{"formula": "H-covered InP(001)-2×2", "case": "reaction SiH4(g) + H* → SiH3* + H2(g) (exchange with a surface group; the molecule's H atom bonds to the surface group's H atom, and the rest of the molecule stays on the surface) at a surface P atom, one H adsorbed on each dimer, 1.39 nm² slab cell", "xc": "transition-state theory on RPBE//r2SCAN+rVV10", "remark": "not checked against measurements", "log₁₀ of the rate of crossing the barrier from the gas, per free site, in s⁻¹, at p = 1 Torr and T = 400 °C": -6.6, "log₁₀ of the rate of crossing the barrier from the gas, per free site, in s⁻¹, at p = 1 Torr and T = 550 °C": -4.6, "log₁₀ of the rate of crossing the barrier from the gas, per free site, in s⁻¹, at p = 1 Torr and T = 700 °C": -3.2}
{"formula": "GaP", "case": "complex of cadmium on the gallium site and silicon on the gallium site, charge 0, Cs symmetry, local vibrational mode: the 2nd highest of 3", "xc": "r2SCAN", "Δω_harm (²⁸Si→³⁰Si at defect Si) [1/cm]": -8.3}
{"formula": "amorphous In-Ga-O with In:Ga = 1:5", "case": "O atom (bonded to 3 Ga; to 4 Ga without the defect; 2.50 Å from the defect) at an O vacancy holding one H (charge -1; as H on metal; the missing O was bonded to 3 Ga; nearest metals Ga at 1.4 Å, Ga at 1.9 Å, Ga at 2.0 Å, Ga at 3.2 Å and Ga at 3.5 Å)", "xc": "LAK on r2SCAN geometries", "remark": "such values missed their lab check; a learned potential made the glass; metals trap two of the electrons, and in HSE06 such forms are almost never as stable as charge +1; the sign means little, as η is near 1", "nuclear quadrupole coupling constant C_Q of ¹⁷O [MHz]": -5.14}
{"formula": "diamond (C)", "case": "complex of substitutional boron and substitutional tin, charge state 0, total spin 1/2, approximate point group C3v", "xc": "HSE06", "total spin-up minus spin-down population of the B atoms [electrons]": 0.36, "total spin-up minus spin-down population of the C atoms [electrons]": 0.48, "total spin-up minus spin-down population of the Sn atoms [electrons]": 0.16}